First-principles data

* a-InGaZnO4 obtained at a quenching rate of 3 K ps⁻¹, O atom (bonded to 2 Ga and 1 Zn at 1.89 to 2.02 Å), sample 3, generated by quenching, no defect introduced: r2SCAN (remark: such values missed their lab check; a learned potential made the glass) ¹⁷O QCC (C_Q) -1.79 MHz, quadrupolar asymmetry parameter ηQ 0.54